1. fluorinated bixbyite In$_2$O$_3$(111) with 3.4 F/nm², reaction In(OH)2* + F* + H2O(g) → In(OH)3* + HF(g) at a top In atom (originally bonded to 3 O and 3 F), 1.78 nm² surface cell: RPBE//r2SCAN+rVV10 (remark: not checked against measurements) ΔE$_{uptake}$ of the ligand 0.34 eV
2. (001) surface of SnF$_4$, reaction Sn(SCH3)3* + F* + CH3SH(g) → Sn(SCH3)4* + HF(g) at a top Sn atom (originally bonded to 6 F), 1.65 nm² surface cell: HSE06-D3(BJ)//r2SCAN+rVV10 (remark: not checked against measurements; a state may be metastable) ΔE$_{uptake}$ of the ligand -0.23 eV
3. fluorinated ($\bar{1}$11)-oriented slab of monoclinic ZrO$_2$ with 18.0 × 10¹⁴ fluorine atoms per cm², reaction ZrBr* + F* + HBr(g) → ZrBr2* + HF(g) at a top Zr atom (originally bonded to 6 F; already out on the surface, 6.4 Å from its lattice site), with surface reconstruction, 1.33 nm² surface cell: HSE06-D3(BJ)//r2SCAN+rVV10 (remark: not checked against measurements; the surface has many rebuilt forms, and lower ones may exist; the surface is metastable, as it has a lower form) ΔE$_{uptake}$ of the ligand 0.11 eV
4. Ni(111) carrying one adatom, reaction Ni* + Htfac(g) → Ni(tfac)* + 0.5 H2(g) (tfac = trifluoroacetylacetonate) at the added Ni atom (originally bonded to 3 Ni), 1.30 nm² surface cell: r2SCAN+rVV10 (remark: not checked against measurements) ΔE$_{uptake}$ of the ligand -2.11 eV